Compound, Space group, Functional, Energy relative to the Pm-3m structure [meV/atom]
PbHfO3, "Pnma, No. 62", PBEsol, -32.96
PbZrO3, "P4mm, No. 99", SevenNet-l3i5 (machine-learned potential), -45.74